DFT results

Task: estimate the r2SCAN with hybrid band edges result for amorphous Sc0.6Sn0.4O1.7 on 4H-SiC (remark: a learned potential made the glass; this method failed a lab check: barrier for electrons).
Answer: electron barrier -0.397 eV

Task: estimate the r2SCAN+rVV10 with HSE06 band edges result for a WN(10-10)/ZrSiO4(110) Schottky contact (remark: this method failed a lab check: a barrier's change between two metals on one substrate).
Answer: electron barrier 2.20 eV and hole barrier 4.29 eV

Q: What does r2SCAN+rVV10 with HSE06 band edges give for a RuAl(100)/InSe(0001) (P-6m2) Schottky contact (remark: this method failed a lab check: a barrier's change between two metals on one substrate)?
A: The electron barrier is 0.547 eV and the hole barrier is 0.555 eV.

Task: estimate the r2SCAN+rVV10 with HSE06 band edges result for a NiAs(10-11)/InS(100) Schottky contact (remark: this method failed a lab check: a barrier's change between two metals on one substrate).
Answer: electron barrier 0.0555 eV and hole barrier 1.83 eV

Task: estimate the r2SCAN+rVV10 with HSE06 band edges result for a WTe2(001)/triclinic HfZrO4(110) [baddeleyite (110)] Schottky contact (remark: this method failed a lab check: a barrier's change between two metals on one substrate).
Answer: electron barrier 3.27 eV and hole barrier 2.09 eV

Q: What does r2SCAN+rVV10 with HSE06 band edges give for P42/mnm V8N(100) on R-3c LaAlO3(11-20) (remark: this method failed a lab check: a barrier's change between two metals on one substrate)?
A: The electron barrier is 1.00 eV and the hole barrier is 4.24 eV.

Q: What does r2SCAN with HSE06 band edges give for TiSi on Si(001) (remark: this method failed a lab check: a barrier's change on adding atoms)?
A: The electron barrier is 0.469 eV and the hole barrier is 0.650 eV.

Task: estimate the r2SCAN+rVV10 with HSE06 band edges result for a K(110)/GaP(110) Schottky contact (remark: this method failed a lab check: a barrier's change between two metals on one substrate).
Answer: electron barrier 1.47 eV and hole barrier 0.741 eV

Q: What does r2SCAN+rVV10 with HSE06 band edges give for Pm-3m YB6(111) on Fddd Ag2SO4(001) (remark: this method failed a lab check: a barrier's change between two metals on one substrate)?
A: The electron barrier is 0.428 eV and the hole barrier is 2.73 eV.

Q: What does r2SCAN+rVV10 with HSE06 band edges give for an YH2(111)/La2O2S(0001) Schottky contact, coincidence cell 3 (remark: this method failed a lab check: a barrier's change between two metals on one substrate)?
A: The electron barrier is 0.668 eV and the hole barrier is 3.42 eV.

Task: estimate the r2SCAN+rVV10 with HSE06 band edges result for the Cu(100)/single-layer GaSe contact (remark: this method failed a lab check: a barrier's change between two contacts, against spectra).
Answer: electron barrier 0.708 eV and hole barrier 2.28 eV

Q: What does r2SCAN+rVV10 with HSE06 band edges give for a HfN(100)/K2UO4(001) Schottky contact (remark: this method failed a lab check: a barrier's change between two metals on one substrate)?
A: The electron barrier is 0.641 eV and the hole barrier is 2.64 eV.

Q: What does r2SCAN+rVV10 with HSE06 band edges give for Fm-3m NbN(100) on R-3m SrCN2(01-12) (remark: this method failed a lab check: a barrier's change between two metals on one substrate)?
A: The electron barrier is 1.22 eV and the hole barrier is 3.18 eV.

Q: What does r2SCAN+rVV10 with HSE06 band edges give for an Ag(100)/Y3Al5O12(100) Schottky contact, coincidence cell 3 (remark: this method failed a lab check: a barrier's change between two metals on one substrate)?
A: The electron barrier is 2.45 eV and the hole barrier is 3.79 eV.

Task: estimate the r2SCAN+rVV10 with HSE06 band edges result for a Nb3Ge(100)/tetragonal ZrO2(001) Schottky contact (remark: this method failed a lab check: a barrier's change between two metals on one substrate).
Answer: electron barrier 0.969 eV and hole barrier 4.72 eV

Task: estimate the r2SCAN+rVV10 with HSE06 band edges result for a PrCd(110)/ZnSe(110) Schottky contact (remark: this method failed a lab check: a barrier's change between two metals on one substrate; 4f levels left out).
Answer: electron barrier 0.534 eV and hole barrier 1.81 eV